formula & space group & case & functional & remark & result \\
\hline
OH-covered anatase TiO2(001) with 4.7 nm⁻² on-top OH, after one-for-one F-for-OH exchange of 0.8 OH nm⁻² & - & reaction OH(surface) + 1/2 F2(g) → F(surface) + 1/2 O2(g) + 1/2 H2(g), simulation cell with a 1.28 nm² cross-section parallel to the surface & r²SCAN+rVV10 & not checked against measurements & cumulative average reaction energy up to this coverage, starting from zero -0.79 eV \\
non-crystalline In-Zn oxide of metal composition In:Zn = 5:1 & - & In atom (bonded to 5 O; to 6 O without the defect; 2.45 Å from the defect) at an O vacancy (charge 0; the missing O was bonded to 3 In; nearest metals In at 1.9 Å, In at 2.5 Å, In at 2.5 Å, In at 3.1 Å and In at 3.3 Å) & r2SCAN meta-GGA & such values missed their lab check, which had only other elements; a learned potential made the glass; it may ionize in a larger cell & ¹¹⁵In quadrupolar coupling constant C_Q -232 MHz; η (EFG) 0.13 \\
amorphous SiC:H with a hydrogen content of 42 at.% (simulation cell Si40C44H60) & - & reaction Si-CH3 + H2 → Si-H + CH4 of one molecule with one Si-CH3 bond, attack at Si in 4-fold C coordination, breaking a typical 1.88 Å bond to C, which has 3 H and 1 Si nearest neighbors and bond angles of 106°, 108° and 120° with that bond & PBE0-D3(BJ) on r²SCAN+rVV10 geometries & the same calculation in r2SCAN+rVV10 missed its lab check on reaction energies; the glass is a bond-switching model & E(reacted glass) + E(gas-phase by-product) − E(pristine glass) − E(gas-phase reactant) -0.27 eV \\
SiCl adsorbate on the Co/Si-terminated CoSi(100) facet & - & - & optB88-vdW//rev-vdW-DF2 & the same calculation in rev-vdW-DF2 missed its lab check & formation energy (gas-phase references: SiH4, HCl, H2) -1.40 eV \\
reaction C2* → 2 C* on Al-terminated θ-CuAl2(001) & - & - & optB88-vdW//rev-vdW-DF2 & the same calculation in rev-vdW-DF2 missed its lab check; the saddle has no imaginary mode on a rigid slab & activation energy (E_a) relative to the adsorbed reactant state 1.96 eV \\
a-InGaZnO (In:Ga:Zn = 1:3:2) & - & O atom (bonded to 1 In and 2 Ga at 1.90 to 2.07 Å), melt-quench model no. 7, without defects & r2SCAN meta-GGA & such values missed their lab check; a learned potential made the glass & C_Q(¹⁷O) 4.84 MHz; η (EFG) 0.26 \\
the aqueous cleavage of the Si-Ge bond of SiH2(GeH3)-GeH3 (a cluster model of SiGe) by HF with HCl & - & 3 further explicit waters, etchant at 1 mol/L, its parts already together, direct path with no adduct & PBE0-D3(BJ)/SMD//B3LYP-D4 & this method missed its lab check; the change with temperature is unreliable; ωB97M-V's barriers for Ge and SiGe are far above those from measured etch rates & log10(k_Eyring/s⁻¹) per bond at 80 °C with 1 mol/L pre-associated etchant -6.3 \\
Si-terminated TaSi2(10-12) with one Si atom in the surface plane replaced by In & - & - & RPBE on rescaled rev-vdW-DF2 geometries & the same calculation in rev-vdW-DF2 missed its lab check on pure metals & substitution energy of In for Si (In referenced to gas-phase InH3 minus 3/2 H2, Si to solid Si) -1.18 eV; seg. energy (ref. like site at depth 4.2 Å, negative favors this site) -1.59 eV \\
amorphous HfO2 with 6.7×10¹⁴ OH/cm² & - & reaction O-H* + GaMe3 → O-GaMe2* + CH4 (GaMe3 = trimethylgallium), cell footprint 1.19 nm² & HSE06-D3(BJ)//r²SCAN+rVV10 & r2SCAN+rVV10 missed its lab check on barriers; one patch of a glass that a learned potential made & activation barrier relative to the adsorbed state 0.64 eV; transition-state energy referenced to the reactants at infinite separation -0.59 eV \\
a-InGaZnO (In:Ga:Zn = 3:2:1) & - & Ga atom (bonded to 5 O; 3.25 Å from the defect) at an O vacancy holding two H (charge +2; as one H on metal and a hydroxyl; the missing O was bonded to 2 In, 1 Ga and 1 Zn; nearest metals Ga at 1.9 Å, Zn at 2.4 Å, In at 2.7 Å, In at 3.0 Å and In at 3.7 Å) & r2SCAN meta-GGA & such values missed their lab check; a learned potential made the glass & ⁷¹Ga NMR quadrupolar coupling parameter C_Q 4.3 MHz; η (EFG) 0.73 \\
B incorporated in place of trivalent Si (bonded to three C) near the interface between SiO2 and basal-plane 4H-SiC & - & in the 4H-SiC, 0.8 Å away from interface 1 with SiO2, Si face (0001) & HSE06 hybrid DFT & one site in one model & total spin moment in charge state -2 0.00 Bohr magnetons; shortest interatomic distance from the B atom to a bonded neighbour, C, charge state -2 1.698 Å; partial charge of the boron atom from intrinsic atomic orbitals, charge state -2 -0.25 e \\
neutral Li atom interacting with a neutral Hg atom in vacuum & - & state: lowest found, energy reference: free atoms & scalar-relativistic CCSD(T) & not checked against measurements & potential energy of interaction with the atoms 0.3 Å apart 1582.0 eV; potential energy of interaction with the atoms 0.35 Å apart 1088.6 eV; potential energy of interaction with the atoms 0.4 Å apart 767.5 eV; potential energy of interaction with the atoms 0.45 Å apart 553.6 eV; potential energy of interaction with the atoms 0.5 Å apart 408.5 eV; potential energy of interaction with the atoms 0.6 Å apart 236.7 eV \\
gas-phase reaction Ru(dmpd)2 → Ru(CH3C(CH2)CHC(CH2)CH2) + Hdmpd & - & Hdmpd: 2,4-dimethyl-1,3-pentadiene, dmpd: 2,4-dimethylpentadienyl & PBE0-D3(BJ) & not checked against measurements & ΔH_298K of reaction 395.9 kJ mol⁻¹; reaction entropy ΔS at T = 298 K and p = 1 bar 245 J/(mol K) \\
Si-O bond breaking by HF(aq) plus H3O⁺(aq) in SiO2 modeled as a Si(OSiH3)2F-OSiH3 cluster & - & associative route in 1 M pre-associated etchant with 3 extra explicit solvent waters & ωB97M-V/SMD//B3LYP-D4 & this method missed its lab check; the change with temperature is unreliable & Gibbs free energy barrier at 80 °C (largest rise from the reactants or any preceding minimum) 75.3 kJ mol⁻¹; log10(k_Eyring/s⁻¹) per bond at 80 °C with 1 mol/L pre-associated etchant 1.7 \\
As dangling bond (backed by two Ga and one As) with added H near the interface of Al2O3 on As-terminated GaAs(001) & - & GaAs side of interface 2 with Al2O3 (lower GaAs(001) face, As-terminated), distance 1.2 Å & r2SCAN meta-GGA & one site in one model; a lower structure may be missing; not checked against measurements & binding energy (positive if bound) relative to interstitial H 7.3 Å into the GaAs (Fermi level at the VBM of GaAs) 0.86 eV; binding energy (positive if bound) relative to interstitial H 7.3 Å into the GaAs (Fermi level at mid-gap of GaAs) 0.86 eV; binding energy (positive if bound) relative to interstitial H 7.3 Å into the GaAs (Fermi level at the CBM of GaAs) 0.38 eV \\
amorphous Ta2O5 with 4.7×10¹⁴ OH/cm² & - & reaction [C4H9S]* + Ru(EtCp)2 → EtCp* + [C4H9S]Ru(EtCp) (Ru(EtCp)2 = bis(ethylcyclopentadienyl)ruthenium) at a full inhibitor layer of butanethiol (bound by BuSH + OH* → C4H9S* + H2O; 3.1 per nm²), 1.27 nm² periodic slab, gas held at 10 Pa & transition-state theory on rev-vdW-DF2//r²SCAN+rVV10 & not checked against measurements; from a constrained structure, not a true saddle; one patch of a glass that a learned potential made; the separated products may be too high; the slab has a lower form; with estimated vibrations & log10 of the site-normalised net rate (s⁻¹) at 150 °C, parallel reactions not considered -29.8; log10 of the site-normalised net rate (s⁻¹) at 250 °C, parallel reactions not considered -24.5; log10 of the site-normalised net rate (s⁻¹) at 350 °C, parallel reactions not considered -20.9 \\
H-transfer step from adsorbed CH2CCHC(CH2)OH to the Mo(111) surface, CH2CCHC(CH2)OH* → CH2CCHC(CH2)O* + H* & - & - & RPBE//rev-vdW-DF2 & not checked against measurements & ΔE of reaction with adsorbates at infinite separation -1.30 eV \\
organosilicate glass (SiCOH) with two methyl groups to three Si (modelled as Si27C18O45H54) & - & reaction Si-CH3 + HCl → Si-Cl + CH4 of one molecule with one Si-CH3 bond, at one 1.84 Å bond picked as typical, with the attacked Si bonded to 3 O and 1 C, and the leaving C to 3 H and 1 Si at angles of 111°, 111° and 111° to the bond, with the molecule beside it, before it reacts & r²SCAN+rVV10 & the glass is a bond-switching model & Si–C distance (attacked atom to leaving atom) 1.84 Å; distance between the attacked Si and the Cl of the molecule 5.21 Å; r(Cl_mol···H_transferred) 1.30 Å; distance between the leaving C and the transferred H 3.19 Å \\
SiHN(C(CH3)(NCH3))(CH3) adsorbed on Rh(111) & - & - & rev-vdW-DF2 & some starts fell apart, so it may be short-lived & shortest interfacial N–Rh bond, adsorbate N to surface Rh 2.08 Å; shortest interfacial Si–Rh bond, adsorbate Si to surface Rh 2.27 Å; longest intra-adsorbate C-N bond length 1.48 Å; d(C–C) in the adsorbate 1.50 Å; d_N–Si of the adsorbed species 1.92 Å; d_Si–H of the adsorbed species 1.51 Å \\
the gas-phase ion-pair formation e⁻ + CuO2 → CuO⁺ + O⁻ + e⁻ & - & - & B2GP-PLYP-D3(BJ)//ωB97X-D3(BJ) & not checked against measurements; the double hybrid and the other functionals disagree; a ground state's spin is unsure & thermodynamic energy threshold E_thr at 0 K 9.70 eV \\
TaN & P-6m2 & WC-type phase, stretched in the [2-1-10] direction under uniaxial stress conditions & r2SCAN meta-GGA & - & shortest Ta–N bond length at peak stress among bonds present in the unstrained crystal 2.15 Å; max. Ta-N interatomic distance at max. stress (zero-strain neighbor list) 2.43 Å \\
the gas-phase ion-pair formation e⁻ + PdCp(OH) → Pd(OH)⁻ + Cp⁺ + e⁻ & - & - & r²SCAN-D4//ωB97X-D3(BJ) & not checked against measurements; a ground state's spin is unsure & thermodynamic energy threshold E_thr at 0 K 9.34 eV \\
h-BN & - & oxygen replacing nitrogen, at the measured lattice, charge 0, spin 1/2, about Cs symmetry, nucleus: N with 3 B at 1.44 to 1.45 Å, 3.9 Å from the atom with the most spin, mean of 2 alike & DD-PBE0 on HSE06 geometries & - & ¹⁴N isotropic hyperfine coupling constant 1.68 MHz; ¹⁴N anisotropic hyperfine constant b (A∥ = a + 2b) 0.23 MHz; e²Qq/h (¹⁴N) -0.08 MHz; atomic spin population (Voronoi partitioning) 0.005 electrons \\
gas-phase ion-pair formation e⁻ + Ga(allyl)2 → Ga(allyl)⁺ + allyl⁻ + e⁻ & - & - & CCSD(T)//ωB97X-D3(BJ) & not checked against measurements & thermodynamic energy threshold E_thr at 0 K 7.52 eV \\